Simulation summary

## interstitial H near the interface of amorphous HfO2 on amorphous In2O3, 3.2 Å into the amorphous In2O3 from interface 1, bonded to 1 O at charge +1, bonded to 1 In at charge -1
DFT-r2SCAN results
remark: one site in one model; one charge is only metastable; not converged with the cell's size; the same calculation in HSE06 missed its lab check
(+1/-1) charge transition level above the VBM of amorphous In2O3: 2.81 eV